Relaxed structures from a DFT study of Ag at the (11-23)[1-100] symmetric tilt grain boundary in hcp Ru

They can include metastable forms and reference structures, such as a clean host or a free molecule. Learned potentials proposed many of the starting structures, and made any amorphous part.

A periodic cell (AgRu155), relaxed in r2SCAN with the first 21 atoms held:
156
Lattice="7.0255 -5.8839 0 7.0255 5.8839 0 0 0 26.038" pbc="T T T"
Ru 4.684 -3.165 0
Ru 9.367 -3.165 0
Ru 7.025 2.719 0
Ru 1.209 0.243 0.578
Ru 5.892 0.243 0.578
Ru 10.576 0.243 0.578
Ru 6.915 -2.147 1.208
Ru 4.573 3.737 1.208
Ru 9.257 3.737 1.208
Ru 6.079 -4.632 1.687
Ru 3.737 1.252 1.687
Ru 8.42 1.252 1.687
Ru 7.972 -4.632 24.351
Ru 5.631 1.252 24.351
Ru 10.314 1.252 24.351
Ru 7.135 -2.147 24.83
Ru 4.794 3.737 24.83
Ru 9.478 3.737 24.83
Ru 3.475 0.243 25.46
Ru 8.159 0.243 25.46
Ru 12.842 0.243 25.46
Ru 4.515 -1.29 2.031
Ru 9.199 -1.291 2.033
Ru 6.858 4.592 2.031
Ru 8.399 -3.757 2.557
Ru 6.058 2.127 2.556
Ru 10.741 2.126 2.558
Ru 2.165 -0.331 3.079
Ru 6.849 -0.332 3.079
Ru 11.531 -0.333 3.079
Ru 6.059 -2.786 3.592
Ru 3.717 3.097 3.593
Ru 8.401 3.098 3.593
Ru 6.857 -5.279 4.078
Ru 4.516 0.608 4.075
Ru 9.199 0.608 4.076
Ru 3.722 -1.874 4.537
Ru 8.406 -1.875 4.54
Ru 6.063 4.011 4.535
Ru 2.159 1.543 5.031
Ru 6.842 1.546 5.028
Ru 11.526 1.543 5.028
Ru 1.383 -0.925 5.525
Ru 6.067 -0.926 5.524
Ru 10.751 -0.929 5.527
Ru 6.85 -3.405 6.013
Ru 4.509 2.48 6.016
Ru 9.19 2.48 6.015
Ru 3.717 0 6.504
Ru 8.4 -0.005 6.507
Ru 13.087 -0.001 6.505
Ru 4.505 -2.482 6.994
Ru 9.191 -2.481 7.002
Ru 6.849 3.395 6.991
Ru 1.382 0.929 7.485
Ru 6.063 0.924 7.485
Ru 10.747 0.926 7.478
Ru 2.152 -1.541 7.979
Ru 6.84 -1.541 7.977
Ru 11.521 -1.54 7.977
Ru 6.057 -4.009 8.458
Ru 3.718 1.868 8.477
Ru 8.398 1.873 8.474
Ru 4.509 -0.612 8.933
Ru 9.192 -0.609 8.934
Ru 6.855 5.286 8.946
Ru 3.708 -3.095 9.412
Ru 8.397 -3.097 9.435
Ru 6.058 2.79 9.414
Ru 2.162 0.323 9.93
Ru 6.831 0.326 9.934
Ru 11.526 0.324 9.927
Ru 6.039 -2.119 10.443
Ru 10.725 -2.126 10.455
Ru 8.395 3.749 10.461
Ru 6.828 -4.649 10.915
Ru 4.515 1.311 10.972
Ru 9.205 1.295 10.981
Ru 3.728 -1.248 11.331
Ru 8.399 -1.224 11.305
Ru 6.054 4.623 11.335
Ru 4.532 -3.757 11.803
Ru 9.295 -3.771 11.829
Ru 6.911 2.15 11.807
Ru 1.199 -0.251 12.429
Ru 10.575 -0.269 12.433
Ru 5.891 -0.22 12.417
Ag 7.024 -2.84 13.02
Ru 4.694 3.151 13.03
Ru 9.347 3.151 13.006
Ru 3.471 -0.275 13.608
Ru 12.845 -0.257 13.613
Ru 8.153 -0.227 13.624
Ru 4.752 -3.775 14.21
Ru 9.513 -3.765 14.236
Ru 7.134 2.144 14.232
Ru 10.315 -1.252 14.708
Ru 5.646 -1.227 14.734
Ru 7.989 4.619 14.704
Ru 7.217 -4.653 15.125
Ru 4.84 1.291 15.058
Ru 9.529 1.307 15.065
Ru 3.321 -2.129 15.584
Ru 8.007 -2.122 15.597
Ru 5.65 3.747 15.579
Ru 2.519 0.321 16.113
Ru 7.215 0.323 16.107
Ru 11.883 0.32 16.11
Ru 5.649 -3.1 16.604
Ru 10.338 -3.098 16.625
Ru 7.988 2.788 16.624
Ru 4.854 -0.611 17.105
Ru 9.537 -0.615 17.106
Ru 7.191 5.284 17.094
Ru 7.989 -4.011 17.581
Ru 5.648 1.871 17.565
Ru 10.328 1.866 17.561
Ru 2.525 -1.544 18.062
Ru 7.206 -1.544 18.062
Ru 11.894 -1.545 18.06
Ru 3.299 0.923 18.56
Ru 7.984 0.922 18.553
Ru 12.664 0.926 18.553
Ru 4.856 -2.484 19.037
Ru 9.543 -2.485 19.045
Ru 7.199 3.392 19.047
Ru 0.961 -0.004 19.533
Ru 5.649 -0.007 19.53
Ru 10.332 -0.001 19.534
Ru 7.198 -3.408 20.026
Ru 4.858 2.477 20.023
Ru 9.539 2.477 20.023
Ru 3.298 -0.931 20.512
Ru 7.983 -0.929 20.514
Ru 12.666 -0.927 20.514
Ru 2.524 1.542 21.01
Ru 7.207 1.544 21.011
Ru 11.891 1.541 21.008
Ru 5.644 -1.875 21.498
Ru 10.328 -1.874 21.502
Ru 7.988 4.01 21.504
Ru 7.193 -5.281 21.961
Ru 4.851 0.607 21.962
Ru 9.534 0.606 21.963
Ru 7.991 -2.786 22.446
Ru 5.649 3.098 22.445
Ru 10.334 3.097 22.445
Ru 2.52 -0.333 22.96
Ru 7.203 -0.332 22.96
Ru 11.887 -0.332 22.96
Ru 5.652 -3.757 23.482
Ru 3.31 2.125 23.48
Ru 7.994 2.126 23.482
Ru 4.852 -1.292 24.007
Ru 9.536 -1.292 24.01
Ru 7.194 4.591 24.01

A periodic cell (AgRu155), relaxed in r2SCAN with the first 21 atoms held:
156
Lattice="7.0255 -5.8839 0 7.0255 5.8839 0 0 0 26.038" pbc="T T T"
Ru 4.684 -3.165 0
Ru 9.367 -3.165 0
Ru 7.025 2.719 0
Ru 1.209 0.243 0.578
Ru 5.892 0.243 0.578
Ru 10.576 0.243 0.578
Ru 6.915 -2.147 1.208
Ru 4.573 3.737 1.208
Ru 9.257 3.737 1.208
Ru 6.079 -4.632 1.687
Ru 3.737 1.252 1.687
Ru 8.42 1.252 1.687
Ru 7.972 -4.632 24.351
Ru 5.631 1.252 24.351
Ru 10.314 1.252 24.351
Ru 7.135 -2.147 24.83
Ru 4.794 3.737 24.83
Ru 9.478 3.737 24.83
Ru 3.475 0.243 25.46
Ru 8.159 0.243 25.46
Ru 12.842 0.243 25.46
Ru 4.514 -1.284 2.028
Ru 9.199 -1.285 2.031
Ru 6.856 4.599 2.027
Ru 8.402 -3.747 2.557
Ru 6.059 2.137 2.556
Ru 10.743 2.136 2.558
Ru 2.164 -0.32 3.077
Ru 6.847 -0.319 3.077
Ru 11.531 -0.32 3.076
Ru 6.059 -2.774 3.594
Ru 3.718 3.113 3.592
Ru 8.4 3.113 3.591
Ru 6.858 -5.255 4.076
Ru 4.516 0.626 4.078
Ru 9.198 0.626 4.077
Ru 3.723 -1.854 4.536
Ru 8.407 -1.854 4.536
Ru 6.067 4.035 4.532
Ru 2.16 1.567 5.027
Ru 6.843 1.566 5.028
Ru 11.525 1.57 5.027
Ru 1.385 -0.897 5.523
Ru 6.07 -0.901 5.528
Ru 10.754 -0.9 5.523
Ru 6.848 -3.375 6.014
Ru 4.51 2.503 6.012
Ru 9.194 2.509 6.015
Ru 3.719 0.03 6.508
Ru 8.402 0.034 6.507
Ru 13.084 0.027 6.502
Ru 4.506 -2.446 6.994
Ru 9.185 -2.443 6.989
Ru 6.853 3.437 6.99
Ru 1.384 0.964 7.479
Ru 6.07 0.962 7.483
Ru 10.751 0.961 7.483
Ru 2.155 -1.504 7.981
Ru 6.842 -1.497 7.98
Ru 11.522 -1.499 7.973
Ru 3.715 1.912 8.448
Ru 6.06 -3.956 8.479
Ru 8.407 1.913 8.47
Ru 9.192 -0.569 8.942
Ru 6.851 5.323 8.932
Ru 4.509 -0.569 8.954
Ru 8.39 -3.054 9.418
Ru 3.706 -3.049 9.42
Ru 6.061 2.847 9.399
Ru 2.169 0.381 9.927
Ru 6.855 0.405 9.932
Ru 11.524 0.381 9.931
Ru 6.063 -2.108 10.44
Ru 10.723 -2.073 10.448
Ru 8.41 3.817 10.468
Ru 4.488 1.386 10.844
Ru 6.853 -4.546 10.968
Ru 9.195 1.327 10.983
Ru 8.416 -1.234 11.349
Ru 6.046 4.694 11.334
Ru 3.668 -1.207 11.359
Ru 4.58 -3.68 11.799
Ru 9.277 -3.698 11.806
Ru 6.933 2.287 11.796
Ru 1.196 -0.198 12.424
Ru 10.611 -0.216 12.425
Ag 5.86 -0.123 12.473
Ru 4.642 3.117 12.972
Ru 9.364 3.086 13.029
Ru 7.065 -2.816 13.087
Ru 3.372 -0.38 13.732
Ru 8.186 -0.387 13.653
Ru 12.828 -0.336 13.671
Ru 4.799 -3.805 14.216
Ru 9.474 -3.8 14.229
Ru 7.154 2.096 14.218
Ru 10.332 -1.281 14.709
Ru 8.025 4.604 14.702
Ru 5.623 -1.333 14.756
Ru 7.2 -4.661 15.067
Ru 4.847 1.215 15.061
Ru 9.533 1.229 15.067
Ru 3.31 -2.196 15.595
Ru 7.991 -2.181 15.587
Ru 5.645 3.689 15.573
Ru 7.2 0.285 16.109
Ru 11.887 0.278 16.127
Ru 2.506 0.292 16.151
Ru 5.644 -3.132 16.621
Ru 3.314 2.746 16.607
Ru 7.989 2.744 16.618
Ru 4.853 -0.644 17.113
Ru 9.534 -0.646 17.104
Ru 7.19 5.233 17.098
Ru 7.978 -4.053 17.577
Ru 5.645 1.833 17.566
Ru 10.326 1.827 17.578
Ru 2.521 -1.587 18.071
Ru 7.205 -1.582 18.062
Ru 11.888 -1.587 18.058
Ru 7.98 0.887 18.55
Ru 3.299 0.887 18.561
Ru 12.666 0.884 18.562
Ru 4.856 -2.516 19.047
Ru 9.542 -2.512 19.044
Ru 7.197 3.37 19.041
Ru 0.962 -0.028 19.537
Ru 5.647 -0.028 19.54
Ru 10.331 -0.03 19.535
Ru 7.196 -3.431 20.026
Ru 9.538 2.45 20.026
Ru 4.855 2.451 20.024
Ru 3.298 -0.952 20.518
Ru 7.983 -0.953 20.515
Ru 12.665 -0.952 20.515
Ru 2.521 1.52 21.01
Ru 7.206 1.519 21.007
Ru 11.888 1.52 21.011
Ru 5.644 -1.894 21.501
Ru 10.328 -1.895 21.5
Ru 7.986 3.988 21.499
Ru 7.192 -5.294 21.966
Ru 4.85 0.591 21.965
Ru 9.534 0.59 21.965
Ru 7.99 -2.798 22.446
Ru 5.649 3.086 22.446
Ru 10.332 3.085 22.447
Ru 2.517 -0.343 22.961
Ru 7.201 -0.343 22.96
Ru 11.884 -0.345 22.959
Ru 5.653 -3.767 23.483
Ru 3.31 2.118 23.483
Ru 7.994 2.118 23.481
Ru 4.85 -1.298 24.009
Ru 9.534 -1.298 24.008
Ru 7.192 4.586 24.007

A periodic cell (AgRu155), relaxed in r2SCAN with the first 21 atoms held:
156
Lattice="7.0255 -5.8839 0 7.0255 5.8839 0 0 0 26.038" pbc="T T T"
Ru 4.684 -3.165 0
Ru 9.367 -3.165 0
Ru 7.025 2.719 0
Ru 1.209 0.243 0.578
Ru 5.892 0.243 0.578
Ru 10.576 0.243 0.578
Ru 6.915 -2.147 1.208
Ru 4.573 3.737 1.208
Ru 9.257 3.737 1.208
Ru 6.079 -4.632 1.687
Ru 3.737 1.252 1.687
Ru 8.42 1.252 1.687
Ru 7.972 -4.632 24.351
Ru 5.631 1.252 24.351
Ru 10.314 1.252 24.351
Ru 7.135 -2.147 24.83
Ru 4.794 3.737 24.83
Ru 9.478 3.737 24.83
Ru 3.475 0.243 25.46
Ru 8.159 0.243 25.46
Ru 12.842 0.243 25.46
Ru 4.515 -1.293 2.032
Ru 9.197 -1.291 2.031
Ru 6.857 4.59 2.031
Ru 8.398 -3.76 2.554
Ru 6.056 2.124 2.556
Ru 10.739 2.123 2.555
Ru 2.162 -0.339 3.08
Ru 6.846 -0.334 3.076
Ru 11.528 -0.334 3.077
Ru 6.056 -2.789 3.59
Ru 3.714 3.096 3.592
Ru 8.397 3.098 3.589
Ru 6.853 -5.28 4.073
Ru 4.512 0.603 4.075
Ru 9.196 0.607 4.072
Ru 3.719 -1.875 4.536
Ru 8.4 -1.88 4.535
Ru 6.058 4.004 4.535
Ru 2.153 1.538 5.024
Ru 6.839 1.541 5.025
Ru 11.52 1.542 5.025
Ru 1.378 -0.933 5.523
Ru 6.06 -0.932 5.524
Ru 10.745 -0.937 5.526
Ru 6.841 -3.41 6.013
Ru 4.501 2.474 6.016
Ru 9.187 2.464 6.012
Ru 3.71 -0.006 6.503
Ru 8.391 -0.01 6.5
Ru 13.077 -0.01 6.501
Ru 4.499 -2.489 6.994
Ru 9.182 -2.487 6.983
Ru 6.842 3.394 6.985
Ru 1.368 0.919 7.469
Ru 6.053 0.916 7.479
Ru 10.742 0.924 7.483
Ru 6.825 -1.552 7.971
Ru 2.142 -1.541 7.984
Ru 11.513 -1.549 7.971
Ru 6.05 -4.021 8.47
Ru 3.702 1.865 8.467
Ru 8.393 1.859 8.463
Ru 4.504 -0.616 8.943
Ru 9.18 -0.62 8.926
Ru 6.845 5.268 8.942
Ru 8.374 -3.083 9.386
Ru 6.046 2.783 9.403
Ru 10.727 2.778 9.425
Ru 2.148 0.28 9.88
Ru 6.813 0.322 9.934
Ru 11.534 0.322 9.931
Ru 10.725 -2.101 10.419
Ru 8.388 3.731 10.449
Ru 6.04 -2.157 10.476
Ru 4.55 1.273 10.934
Ru 6.769 -4.671 10.96
Ru 9.194 1.277 10.975
Ru 3.697 -1.237 11.334
Ru 8.358 -1.208 11.296
Ru 6.034 4.59 11.338
Ag 9.219 -3.771 11.85
Ru 4.535 -3.75 11.818
Ru 6.903 2.12 11.806
Ru 1.199 -0.35 12.376
Ru 5.877 -0.257 12.437
Ru 10.576 -0.295 12.395
Ru 9.353 3.124 13.016
Ru 7.019 -2.692 13.052
Ru 4.753 3.135 13.112
Ru 3.453 -0.276 13.649
Ru 8.164 -0.236 13.597
Ru 12.831 -0.248 13.609
Ru 4.806 -3.73 14.233
Ru 7.141 2.156 14.24
Ru 9.567 -3.711 14.339
Ru 5.65 -1.245 14.713
Ru 10.35 -1.23 14.701
Ru 7.995 4.649 14.707
Ru 7.212 -4.58 15.041
Ru 4.871 1.276 15.084
Ru 9.547 1.298 15.072
Ru 3.318 -2.123 15.589
Ru 8.009 -2.12 15.588
Ru 5.67 3.757 15.603
Ru 2.533 0.333 16.122
Ru 7.218 0.334 16.11
Ru 11.901 0.337 16.107
Ru 5.667 -3.094 16.621
Ru 10.351 -3.088 16.646
Ru 8.004 2.793 16.623
Ru 4.863 -0.609 17.113
Ru 9.549 -0.598 17.104
Ru 7.207 5.283 17.106
Ru 7.993 -4.002 17.57
Ru 5.657 1.874 17.576
Ru 10.341 1.875 17.574
Ru 2.534 -1.543 18.066
Ru 7.218 -1.541 18.057
Ru 11.904 -1.542 18.066
Ru 3.307 0.929 18.564
Ru 7.993 0.93 18.558
Ru 12.677 0.931 18.558
Ru 4.868 -2.477 19.047
Ru 7.208 3.409 19.046
Ru 9.548 -2.477 19.051
Ru 0.973 0.003 19.536
Ru 5.657 0.004 19.539
Ru 10.339 0.004 19.538
Ru 7.205 -3.402 20.026
Ru 4.863 2.483 20.028
Ru 9.547 2.483 20.028
Ru 3.306 -0.926 20.517
Ru 7.986 -0.922 20.517
Ru 12.672 -0.925 20.515
Ru 2.53 1.545 21.013
Ru 7.214 1.546 21.01
Ru 11.897 1.544 21.011
Ru 5.649 -1.872 21.503
Ru 10.333 -1.87 21.504
Ru 7.991 4.012 21.503
Ru 7.197 -5.273 21.964
Ru 4.856 0.61 21.965
Ru 9.538 0.61 21.963
Ru 7.995 -2.783 22.447
Ru 5.654 3.101 22.447
Ru 10.337 3.098 22.447
Ru 2.523 -0.33 22.962
Ru 7.206 -0.33 22.962
Ru 11.89 -0.329 22.961
Ru 5.653 -3.756 23.483
Ru 3.311 2.127 23.484
Ru 7.995 2.128 23.483
Ru 4.853 -1.292 24.01
Ru 9.537 -1.292 24.012
Ru 7.195 4.593 24.012

A periodic cell (AgRu155), relaxed in r2SCAN with the first 21 atoms held:
156
Lattice="7.0255 -5.8839 0 7.0255 5.8839 0 0 0 26.038" pbc="T T T"
Ru 4.684 -3.165 0
Ru 9.367 -3.165 0
Ru 7.025 2.719 0
Ru 1.209 0.243 0.578
Ru 5.892 0.243 0.578
Ru 10.576 0.243 0.578
Ru 6.915 -2.147 1.208
Ru 4.573 3.737 1.208
Ru 9.257 3.737 1.208
Ru 6.079 -4.632 1.687
Ru 3.737 1.252 1.687
Ru 8.42 1.252 1.687
Ru 7.972 -4.632 24.351
Ru 5.631 1.252 24.351
Ru 10.314 1.252 24.351
Ru 7.135 -2.147 24.83
Ru 4.794 3.737 24.83
Ru 9.478 3.737 24.83
Ru 3.475 0.243 25.46
Ru 8.159 0.243 25.46
Ru 12.842 0.243 25.46
Ru 4.514 -1.287 2.028
Ru 9.198 -1.289 2.03
Ru 6.859 4.592 2.033
Ru 8.399 -3.753 2.558
Ru 6.057 2.133 2.556
Ru 10.741 2.131 2.556
Ru 2.162 -0.326 3.076
Ru 6.844 -0.322 3.077
Ru 11.529 -0.327 3.077
Ru 6.055 -2.779 3.59
Ru 3.713 3.105 3.591
Ru 8.397 3.106 3.59
Ru 6.854 -5.266 4.075
Ru 4.515 0.621 4.074
Ru 9.195 0.621 4.074
Ru 3.718 -1.864 4.534
Ru 8.402 -1.866 4.538
Ru 6.062 4.023 4.533
Ru 6.838 1.546 5.032
Ru 2.154 1.552 5.032
Ru 11.52 1.553 5.028
Ru 1.379 -0.914 5.524
Ru 6.061 -0.918 5.529
Ru 10.744 -0.918 5.523
Ru 6.845 -3.392 6.01
Ru 4.504 2.493 6.01
Ru 9.184 2.493 6.011
Ru 3.71 0.012 6.503
Ru 8.395 0.013 6.505
Ru 13.079 0.018 6.499
Ru 4.497 -2.457 6.984
Ru 9.186 -2.463 6.989
Ru 6.84 3.429 7
Ru 1.369 0.941 7.487
Ru 6.059 0.945 7.482
Ru 10.74 0.949 7.481
Ru 2.146 -1.533 7.977
Ru 6.829 -1.531 7.987
Ru 11.519 -1.519 7.983
Ru 6.043 -3.972 8.439
Ru 3.708 1.89 8.461
Ru 8.394 1.881 8.474
Ru 4.483 -0.581 8.942
Ru 9.204 -0.583 8.935
Ru 6.837 5.278 8.926
Ru 3.703 -3.077 9.407
Ru 8.41 -3.046 9.388
Ru 6.05 2.803 9.411
Ru 6.833 0.349 9.931
Ru 11.485 0.337 9.936
Ru 2.164 0.355 9.924
Ru 5.997 -2.062 10.439
Ru 10.736 -2.115 10.449
Ru 8.38 3.768 10.436
Ru 4.517 1.308 10.944
Ag 6.807 -4.557 11.028
Ru 9.176 1.288 10.984
Ru 8.393 -1.259 11.33
Ru 3.695 -1.211 11.343
Ru 6.083 4.606 11.393
Ru 9.311 -3.716 11.824
Ru 6.897 2.164 11.81
Ru 4.442 -3.663 11.863
Ru 10.564 -0.253 12.446
Ru 5.883 -0.232 12.438
Ru 1.208 -0.278 12.481
Ru 9.257 3.177 12.934
Ru 4.625 3.1 12.978
Ru 7.145 -2.701 13.14
Ru 8.155 -0.277 13.617
Ru 3.478 -0.297 13.655
Ru 12.819 -0.347 13.675
Ru 4.879 -3.773 14.204
Ru 7.15 2.108 14.241
Ru 9.474 -3.782 14.254
Ru 5.656 -1.27 14.712
Ru 10.334 -1.277 14.717
Ru 8.003 4.599 14.743
Ru 9.559 1.257 15.048
Ru 7.197 -4.647 15.056
Ru 4.866 1.256 15.072
Ru 3.339 -2.165 15.565
Ru 8.006 -2.162 15.613
Ru 5.658 3.722 15.589
Ru 2.536 0.295 16.128
Ru 7.216 0.31 16.118
Ru 11.893 0.302 16.124
Ru 5.659 -3.118 16.629
Ru 3.318 2.76 16.621
Ru 8.006 2.755 16.623
Ru 4.862 -0.633 17.102
Ru 9.546 -0.626 17.103
Ru 7.199 5.249 17.119
Ru 7.994 -4.037 17.569
Ru 5.654 1.843 17.574
Ru 10.338 1.851 17.57
Ru 2.533 -1.569 18.059
Ru 7.214 -1.57 18.068
Ru 11.9 -1.563 18.064
Ru 3.307 0.905 18.561
Ru 7.992 0.902 18.56
Ru 12.673 0.907 18.561
Ru 4.862 -2.5 19.046
Ru 9.547 -2.501 19.044
Ru 7.206 3.383 19.047
Ru 0.972 -0.021 19.539
Ru 5.653 -0.016 19.539
Ru 10.337 -0.018 19.535
Ru 7.204 -3.421 20.026
Ru 4.86 2.463 20.026
Ru 9.546 2.462 20.026
Ru 3.303 -0.942 20.516
Ru 7.988 -0.942 20.517
Ru 12.672 -0.942 20.516
Ru 2.527 1.53 21.011
Ru 7.21 1.528 21.011
Ru 11.895 1.53 21.011
Ru 5.649 -1.885 21.503
Ru 10.332 -1.884 21.503
Ru 7.991 3.996 21.501
Ru 7.195 -5.286 21.966
Ru 4.854 0.597 21.965
Ru 9.538 0.597 21.963
Ru 7.994 -2.794 22.447
Ru 5.652 3.091 22.447
Ru 10.337 3.091 22.447
Ru 2.521 -0.338 22.961
Ru 7.205 -0.338 22.962
Ru 11.888 -0.339 22.96
Ru 5.654 -3.763 23.483
Ru 3.312 2.121 23.483
Ru 7.996 2.121 23.482
Ru 4.853 -1.295 24.009
Ru 9.536 -1.296 24.011
Ru 7.194 4.588 24.009

A periodic cell (AgRu155), relaxed in r2SCAN with the first 21 atoms held:
156
Lattice="7.0255 -5.8839 0 7.0255 5.8839 0 0 0 26.038" pbc="T T T"
Ru 4.684 -3.165 0
Ru 9.367 -3.165 0
Ru 7.025 2.719 0
Ru 1.209 0.243 0.578
Ru 5.892 0.243 0.578
Ru 10.576 0.243 0.578
Ru 6.915 -2.147 1.208
Ru 4.573 3.737 1.208
Ru 9.257 3.737 1.208
Ru 6.079 -4.632 1.687
Ru 3.737 1.252 1.687
Ru 8.42 1.252 1.687
Ru 7.972 -4.632 24.351
Ru 5.631 1.252 24.351
Ru 10.314 1.252 24.351
Ru 7.135 -2.147 24.83
Ru 4.794 3.737 24.83
Ru 9.478 3.737 24.83
Ru 3.475 0.243 25.46
Ru 8.159 0.243 25.46
Ru 12.842 0.243 25.46
Ru 4.518 -1.292 2.031
Ru 9.201 -1.291 2.03
Ru 6.859 4.591 2.03
Ru 8.401 -3.761 2.56
Ru 6.06 2.127 2.557
Ru 10.743 2.128 2.555
Ru 2.169 -0.329 3.074
Ru 6.852 -0.332 3.079
Ru 11.535 -0.332 3.075
Ru 6.063 -2.786 3.593
Ru 3.722 3.098 3.593
Ru 8.406 3.103 3.59
Ru 6.863 -5.274 4.075
Ru 4.522 0.608 4.075
Ru 9.204 0.608 4.074
Ru 3.726 -1.871 4.535
Ru 8.412 -1.873 4.536
Ru 6.072 4.013 4.535
Ru 2.163 1.546 5.028
Ru 6.85 1.54 5.03
Ru 11.533 1.543 5.027
Ru 1.391 -0.934 5.524
Ru 6.074 -0.926 5.529
Ru 10.76 -0.927 5.524
Ru 6.857 -3.405 6.016
Ru 4.519 2.478 6.013
Ru 9.202 2.478 6.016
Ru 3.726 -0.001 6.499
Ru 8.41 0 6.498
Ru 13.093 0 6.5
Ru 4.518 -2.484 6.996
Ru 9.2 -2.478 6.991
Ru 6.859 3.405 6.999
Ru 1.395 0.936 7.488
Ru 6.076 0.929 7.477
Ru 10.763 0.927 7.477
Ru 2.164 -1.543 7.974
Ru 6.856 -1.542 7.981
Ru 11.533 -1.538 7.971
Ru 6.072 -4.013 8.475
Ru 3.724 1.876 8.478
Ru 8.418 1.868 8.477
Ru 4.526 -0.607 8.928
Ru 9.211 -0.588 8.902
Ru 6.865 5.27 8.941
Ru 3.742 -3.087 9.426
Ru 8.413 -3.128 9.4
Ru 6.041 2.799 9.427
Ru 2.166 0.312 9.923
Ru 11.53 0.321 9.935
Ru 6.836 0.368 9.897
Ru 10.793 -2.167 10.443
Ru 6.033 -2.134 10.43
Ru 8.403 3.758 10.457
Ru 9.236 1.344 10.945
Ru 6.871 -4.596 10.973
Ru 4.534 1.278 10.989
Ru 3.735 -1.255 11.328
Ru 6.073 4.64 11.337
Ag 8.406 -1.271 11.378
Ru 9.288 -3.812 11.811
Ru 4.593 -3.735 11.817
Ru 6.935 2.136 11.811
Ru 1.211 -0.269 12.434
Ru 5.877 -0.263 12.436
Ru 10.611 -0.215 12.448
Ru 9.374 3.143 13.022
Ru 4.678 3.164 13.013
Ru 7.011 -2.836 13.094
Ru 3.474 -0.253 13.608
Ru 12.85 -0.216 13.601
Ru 8.009 -0.294 13.775
Ru 9.446 -3.755 14.227
Ru 7.117 2.16 14.226
Ru 4.783 -3.732 14.251
Ru 5.645 -1.254 14.71
Ru 10.284 -1.265 14.689
Ru 7.965 4.627 14.709
Ru 9.522 1.27 15.042
Ru 7.181 -4.606 15.106
Ru 4.84 1.293 15.065
Ru 3.286 -2.139 15.59
Ru 7.979 -2.147 15.602
Ru 5.635 3.756 15.581
Ru 2.504 0.325 16.109
Ru 7.182 0.326 16.133
Ru 11.861 0.322 16.102
Ru 5.632 -3.101 16.634
Ru 10.319 -3.101 16.619
Ru 7.977 2.787 16.62
Ru 4.838 -0.611 17.099
Ru 9.526 -0.616 17.103
Ru 7.179 5.268 17.107
Ru 7.975 -4.023 17.587
Ru 5.628 1.874 17.568
Ru 10.31 1.864 17.556
Ru 2.509 -1.551 18.062
Ru 7.193 -1.548 18.07
Ru 11.877 -1.544 18.06
Ru 3.286 0.923 18.556
Ru 7.971 0.921 18.561
Ru 12.652 0.921 18.554
Ru 4.842 -2.484 19.046
Ru 9.531 -2.483 19.046
Ru 7.188 3.398 19.045
Ru 0.952 -0.002 19.538
Ru 5.636 -0.001 19.537
Ru 10.32 -0.003 19.535
Ru 7.186 -3.409 20.029
Ru 4.846 2.475 20.024
Ru 9.531 2.477 20.024
Ru 3.288 -0.93 20.513
Ru 7.974 -0.93 20.516
Ru 12.657 -0.932 20.514
Ru 2.515 1.54 21.011
Ru 7.199 1.54 21.011
Ru 11.883 1.54 21.008
Ru 5.637 -1.874 21.502
Ru 10.321 -1.874 21.502
Ru 7.979 4.007 21.502
Ru 7.186 -5.28 21.963
Ru 4.845 0.606 21.962
Ru 9.529 0.607 21.964
Ru 7.986 -2.786 22.448
Ru 5.643 3.098 22.446
Ru 10.329 3.097 22.447
Ru 2.515 -0.333 22.96
Ru 7.199 -0.333 22.961
Ru 11.883 -0.333 22.961
Ru 5.649 -3.758 23.482
Ru 3.307 2.126 23.482
Ru 7.992 2.125 23.483
Ru 4.85 -1.293 24.01
Ru 9.533 -1.293 24.01
Ru 7.192 4.591 24.009
